Simulation summary

formula  symmetry  system  theory  remark  result
Zn2Sc6O  No. 225  -  MS0  -  mean atomic volume 19 A^3/atom
In2BiSbS2  No. 8  -  AFQMC  -  atomisation energy per atom 3.202 eV/atom
Ti6As  No. 162  -  GGA-PBEsol  -  ΔHf -0.1 eV/atom
La2InGe  No. 123  -  r²SCAN  -  N(E) within ~0.2 eV of EF 0.637 states/eV per atom; average electron speed at the Fermi level 4.073 10⁵ m/s; polarization-averaged intraband plasma energy 3.838 eV; basal-plane Drude plasma energy ħω_p 3.732 eV; unscreened plasma frequency along c 4.042 eV; orientationally averaged ρλ figure of merit 18.28 10⁻¹⁶ Ω m²
NiGaP  No. 216  on the lattice of NiAlP  HSEsol  -  theoretical energy band gap 0.0 eV
CsCl-type LiAu  -  1 + 1 superlattice  vdW-DF2  -  N(E) within ~0.4 eV of EF 0.225 states/eV per atom
HfZrBr8  P2  -  HSE06+D3  -  average bond length from Zr to its 6 closest atoms 2.648 Å; average bond length from Hf to its 6 closest atoms 2.623 Å
LaPt3Al2  No. 191  +2.25% shear strain between [0001] and [11-20]  GGA-PBEsol  without LO-TO splitting  highest-frequency Γ mode without LO–TO splitting 378 cm-1